Computed values

## LiAg3Ru2O6 (space group C2/m)
DFT-r2SCAN results
density of states within about 0.4 eV of the Fermi level: 0.223 states/eV per atom
spin polarisation near the Fermi level: -98.86 %
largest spin moment on one atom: 1.318 μB

## monoclinic Al5Co2Rh2Ru (space group #10)
v2-sregTM results
density of states within about 0.4 eV of the Fermi level: 0.257 states/eV per atom

## monoclinic As2AuCuK4 (space group #12), K-site Sr (SrK), 1 of 16 replaced
DFT-PBEsol results
remark: doubtful
net spin moment of the cell: 0.242 μB
largest spin moment on one atom: 0.015 μB

## tetragonal CaGa5Sc4 (space group #123)
r2SCAN+D3(BJ)-ATM+SOC results
density of states within about 0.2 eV of the Fermi level: 0.446 states/eV per atom

## Magnéli phase O11Ti6
DFT (LDA) results
density of states within about 0.4 eV of the Fermi level: 0.541 states/eV per atom
spin polarisation near the Fermi level: 14.74 %
largest spin moment on one atom: 0.431 μB

## tetragonal BaSrZn2 (space group #123), neutral interstitial O (O_i), 32-site supercell, all Δμ = 0 relative to the elemental phases
DFT-PBEsol results
formation energy: -3.99 eV

## orthorhombic AgCuHf2K2S6 (space group #38)
DFT-HSE06 results
formation energy: -1.33 eV/atom

## Rh2MoWO10 (space group Pmm2)
DFT-PBEsol results
remark: doubtful
magnetic moment: 0.05 μB/atom